First-principles data

Formula, Symmetry, Case, Theory, Computed minimum direct energy gap [eV]
monoclinic VNbO₅(010) surface, P2₁/m, 7.4 Å slab, vdW-DF, 2.109
MgPb3S3Se, Cm, "(010) surface, 10.2 Å film", HISS, 1.617